DFT results

monazite-type CaSO₄, electron transport by r2SCAN with spin–orbit coupling => Seebeck coefficient at 300 K (doping 1e+18 per cm³) -409 μV/K, Seebeck coefficient at 300 K (doping 1e+19 per cm³) -218 μV/K, Seebeck coefficient at 300 K (doping 1e+20 per cm³) -73 μV/K, Seebeck coefficient at 300 K (doping 1e+21 per cm³) -29 μV/K
TiS₃ (Cmcm), electron transport by r2SCAN with spin–orbit coupling (remark: The undoped crystal's own electrons and holes change the coefficient by 10 μV/K or more up to 10¹⁹ per cm³ at 600 K and up to 10²⁰ at 900 K, and the second set's often at heavier doping and lower temperature too. Those values, of which some even have their sign reversed, hang on the gap, and on giving electrons and holes the same relaxation time. r2SCAN usually makes a gap too narrow. HSE06 gives these bands a gap of 1.00 eV) => Seebeck coefficient at 300 K (doping 1e+18 per cm³) -512 μV/K, Seebeck coefficient at 300 K (doping 1e+19 per cm³) -316 μV/K, Seebeck coefficient at 300 K (doping 1e+20 per cm³) -140 μV/K, Seebeck coefficient at 300 K (doping 1e+21 per cm³) -42 μV/K
orthorhombic InVO₄, electron transport by HSE06 with spin–orbit coupling => Seebeck coefficient at 300 K (doping 1e+18 per cm³) -663 μV/K, Seebeck coefficient at 300 K (doping 1e+19 per cm³) -465 μV/K, Seebeck coefficient at 300 K (doping 1e+20 per cm³) -269 μV/K, Seebeck coefficient at 300 K (doping 1e+21 per cm³) -98 μV/K
Ba₂SnTe₂S₂ (P2₁/m), holes in the valence band by HSE06 with spin–orbit coupling => Seebeck coefficient at 300 K (doping 1e+18 per cm³) 417 μV/K, Seebeck coefficient at 300 K (doping 1e+19 per cm³) 227 μV/K, Seebeck coefficient at 300 K (doping 1e+20 per cm³) 83 μV/K, Seebeck coefficient at 300 K (doping 1e+21 per cm³) 15 μV/K
LiErGe (P-62m), holes by r2SCAN with spin–orbit coupling (remark: The undoped crystal's own electrons and holes change the coefficient by 10 μV/K or more up to 10²⁰ per cm³ at 300 K, up to 10²⁰ at 600 K and up to 10²¹ at 900 K, and the second set's often at heavier doping and lower temperature too. Those values, of which some even have their sign reversed, hang on the overlap, and on giving electrons and holes the same relaxation time. r2SCAN can close a real gap. In the DFT code and without spin-orbit coupling, HSE06 gives these bands no gap) => Seebeck coefficient at 300 K (doping 1e+18 per cm³) -34 μV/K, Seebeck coefficient at 300 K (doping 1e+19 per cm³) -31 μV/K, Seebeck coefficient at 300 K (doping 1e+20 per cm³) 12 μV/K, Seebeck coefficient at 300 K (doping 1e+21 per cm³) 26 μV/K
MgInGaTe₄ (I4̄), electron transport by r2SCAN with spin–orbit coupling => Seebeck coefficient at 300 K (doping 1e+18 per cm³) -454 μV/K, Seebeck coefficient at 300 K (doping 1e+19 per cm³) -266 μV/K, Seebeck coefficient at 300 K (doping 1e+20 per cm³) -135 μV/K, Seebeck coefficient at 300 K (doping 1e+21 per cm³) -53 μV/K
Sr₃Lu₄O₉ (R32), holes in the valence band by r2SCAN with spin–orbit coupling (remark: The holes are so heavy that they may hop rather than move in bands, which the calculation assumes) => Seebeck coefficient at 300 K (doping 1e+18 per cm³) 706 μV/K, Seebeck coefficient at 300 K (doping 1e+19 per cm³) 509 μV/K, Seebeck coefficient at 300 K (doping 1e+20 per cm³) 315 μV/K, Seebeck coefficient at 300 K (doping 1e+21 per cm³) 143 μV/K
InMoO4F (C2/m), holes by HSE06 with spin–orbit coupling (remark: The holes are so heavy that they may hop rather than move in bands, which the calculation assumes) => Seebeck coefficient at 300 K (doping 1e+18 per cm³) 752 μV/K, Seebeck coefficient at 300 K (doping 1e+19 per cm³) 554 μV/K, Seebeck coefficient at 300 K (doping 1e+20 per cm³) 356 μV/K, Seebeck coefficient at 300 K (doping 1e+21 per cm³) 168 μV/K
SrTiSiO₅ (C2/c), electron transport by r2SCAN with spin–orbit coupling => Seebeck coefficient at 300 K (doping 1e+18 per cm³) -724 μV/K, Seebeck coefficient at 300 K (doping 1e+19 per cm³) -526 μV/K, Seebeck coefficient at 300 K (doping 1e+20 per cm³) -328 μV/K, Seebeck coefficient at 300 K (doping 1e+21 per cm³) -134 μV/K
Bi₃SbO₇ (P1̄), electron transport by r2SCAN with spin–orbit coupling => Seebeck coefficient at 300 K (doping 1e+18 per cm³) -558 μV/K, Seebeck coefficient at 300 K (doping 1e+19 per cm³) -362 μV/K, Seebeck coefficient at 300 K (doping 1e+20 per cm³) -177 μV/K, Seebeck coefficient at 300 K (doping 1e+21 per cm³) -48 μV/K
In₂AlN₃ (Cmc2₁), holes in the valence band by r2SCAN with spin–orbit coupling => Seebeck coefficient at 300 K (doping 1e+18 per cm³) 637 μV/K, Seebeck coefficient at 300 K (doping 1e+19 per cm³) 440 μV/K, Seebeck coefficient at 300 K (doping 1e+20 per cm³) 252 μV/K, Seebeck coefficient at 300 K (doping 1e+21 per cm³) 104 μV/K
InF (P4/nmm), holes by r2SCAN with spin–orbit coupling (remark: The undoped crystal's own electrons and holes change the coefficient by 10 μV/K or more up to 10²¹ per cm³ at 300 K, up to 10²¹ at 600 K and up to 10²¹ at 900 K, and the second set's often at heavier doping and lower temperature too. Those values, of which some even have their sign reversed, hang on the overlap, and on giving electrons and holes the same relaxation time. r2SCAN can close a real gap. HSE06 gives these bands no gap) => Seebeck coefficient at 300 K (doping 1e+18 per cm³) -7 μV/K, Seebeck coefficient at 300 K (doping 1e+19 per cm³) -7 μV/K, Seebeck coefficient at 300 K (doping 1e+20 per cm³) -7 μV/K, Seebeck coefficient at 300 K (doping 1e+21 per cm³) -3 μV/K